Simulation summary

At the PBEsol on HSE06 geometries level, Ti on the Ga site neighboring a Ga vacancy defect in β-Ga₂O₃ (charge +1, spin 1/2, on the Ga site with 4 O at a mean 1.84 Å and the Ga site with 4 O at a mean 1.84 Å, about C2 symmetry, nucleus: Ga with 6 O at 1.92 to 2.10 Å, 1.99 Å from the atom with the most spin, mean of 4 alike) (remark: the ground state is unsure; may be spin-contaminated; the isotropic part lacks core polarization) shows an isotropic ⁶⁹Ga hyperfine coupling a of -91.5 MHz and an axial ⁶⁹Ga hyperfine coupling b (A∥ = a + 2b) of -0.53 MHz. At the r2SCAN on HSE06 geometries level, Ca on the Ga site in GaN (charge +1, spin 1, about Cs symmetry, nucleus: Ga with 4 N at 1.94 to 1.95 Å, 4.68 Å from the atom with the most spin, mean of 2 alike) (remark: the isotropic part lacks core polarization; in a test radical the isotropic part was over 25% off the all-electron value) shows an isotropic ⁶⁹Ga hyperfine coupling a of -9.43 MHz and an axial ⁶⁹Ga hyperfine coupling b (A∥ = a + 2b) of 1.26 MHz. According to r2SCAN on HSE06 geometries, a Ga antisite on the As site neighboring N on the As site in GaAs (charge 0, spin 1, about Cs symmetry, nucleus: Ga with 3 As at 2.46 to 2.47 Å and 1 Ga at 2.48 Å, 2.48 Å from the atom with the most spin) (remark: the ground state is unsure; the isotropic part lacks core polarization; in a test radical the isotropic part was over 25% off the all-electron value) has an isotropic ⁶⁹Ga hyperfine coupling a of 86.5 MHz and an axial ⁶⁹Ga hyperfine coupling b (A∥ = a + 2b) of 10.9 MHz.